| compound | symmetry | system | theory | remark | surface energy [J m⁻²] |
|---|---|---|---|---|---|
| GaAlSb₂ (11-20) | R3m, no. 160 | 8.7 Å film | LDA | doubtful: it includes the strain energy of another functional's geometry | 0.68 |
| θ-tantalum nitride (11-20) | - | 8.9 Å film | PBE | - | 3.11 |
| Cr₂AsSb (11-20) | P-6m2, no. 187 | 7.6 Å film | PBE | - | 1.01 |
| RuCoSi₂ (100) | P2₁, no. 4 | 4.6 Å film | PET-OMat-S (machine-learned potential) | - | 2.41 |